ordered YAuGe$_{0.5}$Si$_{0.5}$ (P3m1) was studied in r2SCAN, where its shear modulus equals 45.9 GPa, its Young's modulus equals 119 GPa, its Poisson ratio equals 0.30, its density equals 8.97 g/cm³, its hydrostatic bulk modulus equals 86.2 GPa and its universal anisotropy index equals 1.4.
Within r²SCAN+rVV10, SSr$_{3}$Te$_{2}$ (P-3m1) is found to have a mean Bader basin volume (Sr) of 20.1 Å³, a mean Bader basin volume (Te) of 50.9 Å³ and a mean Bader basin volume (S) of 39.0 Å³.
ScPd5Ge (P4/mmm) was studied in r2SCAN, where its field gradient Vzz (Sc) equals -0.89 ×10²¹ V/m², its field gradient's asymmetry (Sc) equals 0.00, its quadrupole coupling size (Sc) equals 4.71 MHz, its highest NQR line (Sc) equals 1.01 MHz, its field gradient Vzz (Ge) equals 0.09 ×10²¹ V/m² and its field gradient's asymmetry (Ge) equals 0.00.
Within r2SCAN, NbTi$_{2}$ (I4/mmm) is found to have a largest spin moment within a sphere of 0.88 μB.
LuCm(PO$_{4}$)$_{2}$ (I-4m2) was studied in r2SCAN, where its electron density of states mass equals 32 m_e, its effective density of conduction states at 300 K equals 4.6e+21 per cm³, its distance to the next conduction band of its spin equals 0.00 eV, its distance to the conduction bottom of the other spin equals 0.76 eV, its hole mass equals 9.2 m_e and its hole density of states mass equals 9.0 m_e.
AuRa$_{2}$ (Pnnm) was studied in r2SCAN, where its absorption of a small sphere in water (400 to 700 nm) equals 66 μm²/μm³ and its absorption of a small sphere in water (700 to 1350 nm) equals 6.7 μm²/μm³.
Within r2SCAN, In$_{2}$O$_{5}$Sn (Cmcm) is found to have a field gradient Vzz (Sn) of 10.1 ×10²¹ V/m², a field gradient's asymmetry (Sn) of 0.44, a field gradient Vzz (In) of 4.76 ×10²¹ V/m², a field gradient's asymmetry (In) of 0.03, a quadrupole coupling size (In) of 88.9 MHz and a highest NQR line (In) of 14.8 MHz.
C$_{9}$H$_{10}$AgNO$_{3}$ (P2$_{1}$) was studied in r²SCAN with spin–orbit coupling, where its valence spin splitting equals 0.00 meV and its conduction spin splitting equals 0.00 meV.